According to r²SCAN+rVV10, polar orthorhombic (Pca21) HfO2 with Ce on 12.5% of the cation sites ((111) film at +2% biaxial strain, one quasi-random Hf28Ce4O64 cell, lowest unconstrained path found for polarization reversal in 32 formula units) (remark: not checked against measurements) has a ΔE_sw (switching barrier) of 32.8 meV per formula unit.
At the PBEsol on rescaled r²SCAN geometries level, a freestanding [10-10]-oriented nanowire, 0.97 nm in diameter, of NbSi2 (P6222, #180) (42 atoms/cell, cell formula Nb14Si28) (remark: this method missed its lab check on elements' work functions) shows a WF of 4.23 eV.
According to HSE06 on r²SCAN geometries, an O atom (bonded to 1 In, 1 Ga and 1 Zn; 3.78 Å from the defect) at an O vacancy (charge 0; the missing O was bonded to 3 In; nearest metals In at 1.9 Å, In at 1.9 Å, In at 2.3 Å, Zn at 3.5 Å and Zn at 3.5 Å) in amorphous indium gallium zinc oxide with an atomic ratio of In:Ga:Zn = 3:1:2 (remark: such values missed their lab check; a learned potential made the glass) has a C_Q(¹⁷O) of 4.15 MHz.
According to optB88-vdW//rev-vdW-DF2, the reaction 3/2 ScCp2Cl(g) + SiH4(g) → ScSi(s) + 1/2 ScCl3(g) + 3 CpH(g) + 1/2 H2(g) (remark: this method missed its lab check, putting depositions too far uphill) has an electronic energy change of the reaction, ΔE of 2.62 eV, a free energy change of the reaction at 200 °C, 1 bar of each gas of 1.57 eV, a free energy change of the reaction at 300 °C, 1 bar of each gas of 1.34 eV and a free energy change of the reaction at 400 °C, 1 bar of each gas of 1.12 eV.